DFT results

The band of the Si-H stretch of SiH bonded to three Si (one mode per cell) at the reacting site after the step Si2H6(g) → Si2H5* + H* (at the two atoms of one dimer (bare Si and bare Si)) on bare silicon (001) surface with a 2×1 reconstruction (cell area 2.4 nm²) was studied in r2SCAN+rVV10 (remark: the product may have lower forms), where its avg. bond length (stretching bonds) equals 1.493 Å and its Cartesian harmonic force constant k coupling the two atoms along their bond equals 16.0 eV/Å². Within r2SCAN+rVV10, the band of the antisymmetric Hf-Cl stretch of Cl bonded to Hf (one mode per cell) at the reacting site before the step O-H* + O-HfCl3* → (O)2HfCl2* + HCl (earlier: HfCl4 binds at O-H and loses Cl as HCl) on amorphous SiO2 slab bearing 4.1 OH per square nanometer of surface (cell area 1.5 nm²) (remark: one small patch, and a learned potential made the glass) is found to have an avg. bond length (stretching bonds) of 2.389 Å and a Cartesian harmonic force constant k coupling the two atoms along their bond of 10.0 eV/Å². Within rev-vdW-DF2, the band of the antisymmetric C-H stretch of CH3 bonded to N (the lower in wavenumber of 2 such; 3 modes per cell) at the reacting site after the step N-H* + Hf(NMe2)4 → N-Hf(NMe2)3* + HNMe2 on β-Si3N4(0001) with 6.0 NH2 and 6.0 NH per nm² (1.5 nm² cell) (remark: the product may have lower forms) is found to have an avg. bond length (stretching bonds) of 1.113 Å.